| crystal | symmetry | functional | remark | formation energy [eV atom⁻¹] |
|---|---|---|---|---|
| CaIrSn | No. 129 | PBEsol | - | -0.56 |
| ordered TiSe₀.₅S₂.₅ | No. 6 | r2SCAN+D3(BJ) | - | -1.19 |
| Ta5Nb2Co6 | R-3m | r2SCAN+rVV10 | doubtful: it includes the strain energy of another functional's geometry | -0.16 |
| Nb2VS6 | P-31m | LDA | doubtful: it includes the strain energy of another functional's geometry | -1.11 |
| C₄Nb₃TaTi | No. 8 | r2SCAN | - | -0.80 |
| ordered Si₀.₂₅Ge₀.₇₅SSe | No. 1 | r2SCAN+D3(BJ) | - | -0.44 |
| Al₂SiTe | No. 122 | HSE06 | - | -0.22 |
| Ni₆PdPt₅ | No. 71 | PBEsol | - | -0.07 |
| CrF₆Rb₃ | No. 225 | r2SCAN+rVV10 | - | -3.14 |
| Al₃CoNiRh | No. 156 | MS-B86bl | doubtful: it includes the strain energy of another functional's geometry | -0.81 |
| ordered Hf₀.₇₅Zr₀.₂₅CoNiZn | No. 215 | r2SCAN+rVV10 | - | -0.29 |
| AsBa₂BiHg | No. 36 | PBEsol | - | -0.86 |
| Hf₂PdS₆ | No. 2 | MS1 | doubtful: it includes the strain energy of another functional's geometry | -1.04 |
| CoNi₃Rh₂Zr₂ | No. 22 | PET-OMat-S (machine-learned potential) | - | -0.49 |
| Al3AsSb2 | I-4m2 | HSE06 | - | -0.37 |
| ordered Ba₀.₅Sr₀.₅SnZnSb₂ | No. 8 | LDA | - | -0.42 |